crystal  case  theory  d_min(F–Mo), q = 0 [angstrom]  F displacement from the ideal lattice site, charge state 0 [angstrom]  d_min(F–Mo), q = -1 [angstrom]  F displacement from the ideal lattice site, charge state -1 [angstrom]
3R-MoS2  point defect F_S, site 3a, first coordination shell 3 × Mo, average site–Mo distance 2.40 Å  DD-RSH-CAM  2.13  0.37  2.08  0.31